Computed values

PbMg3SeTe3 [#25] / DFT-r2SCAN (remark: without LO-TO splitting) / highest phonon wavenumber at q = 0 (without LO–TO splitting): 270 cm^-1
Cu3O [#162], at 12 GPa / DFT-r2SCAN / electronic DOS in a window of about ±0.2 eV centered on the Fermi energy: 0.198 states/eV per atom